DFT results

compound, symmetry, system, method, remark, magnetic moment per atom [μ_B/atom]
CrPO5, "P4/n, #85", "two-dimensional crystal, 1L", DFT (LDA), -, 0.1
CoPt, -, "(001)-oriented film, ~7 Å thick, outermost Pt replaced by Ni", DFT-PBEsol, -, 1.2
Y2FeGa6, -, "(111)-oriented film, thickness: approx. 15 Å, indexing: ordered cell, substitution: Zn for outermost Ga", DFT (r2SCAN), -, 0.3
TlNi3O6, "C2/m, #12", "(100) facet, 9.4-Å-thick slab", GAM, -, 0.2
LaFeSi2, "Cmcm, #63", "(100) facet, 10.3-Å-thick slab", optB88-vdW, -, 0.4
SrNiF4, "Cmc21, #36", -, hybrid DFT (HSE06), not the ground state, 0.3
ZrMnZn2Cu2, "Imm2, #44", -, DFT (r2SCAN), -, 0.5
MnAl4, I4/m, -, WC, -, 0.3
MnSnSe4, "P-1, #2", -, LDA+SOC, -, 0.5
rock salt neodymium nitride, -, "(110) facet, 3.5-Å-thick slab", hybrid DFT (HSE06), -, 1.5
Fe3Ni8, "C2/m, #12", "(001) facet, 8.6-Å-thick slab", HSE12s, "doubtful: the run may have ended in a false, metastable or unconverged electronic or spin state", 1.6
Cs2CrF6, -, "(110) film, about 13 Å thick, with Br for the outermost F", DFT-PBEsol, -, 0.2
Ta3Fe8Sn, R3m, -, DFT-PBEsol, -, 1.0
HfTiCu, -, "(110)-oriented film, ~11 Å thick, outermost Cu replaced by Au", hybrid DFT (HSE06), -, 0.3
Fe6Co, -, "(11-20) film, about 10 Å thick ({321} on the underlying cubic axes), with Mn for the outermost Fe", hybrid DFT (HSE06), -, 2.8
Al3NiTe4Br4, "P1, #1", -, DFT (LDA), -, 0.1